clean GaN(0001)-(2×2) surface with Ga adatoms, neutral Ca atom on Ga's site, surface supercell of 1.05 nm² / rev-vdW-DF2//r2SCAN+rVV10 (remark: r2SCAN+rVV10 missed its lab check; includes a rearrangement of the surface; the polar slab has an unscreened field) / segregation energy from the fifth atomic layer to the top atomic layer (a site that bears an adatom) (negative if favourable) -1.38 eV / segregation energy from the fifth atomic layer to the top atomic layer (a threefold site) (negative if favourable) -1.85 eV / segregation energy from the fifth to the third atomic layer (negative if favorable) -0.14 eV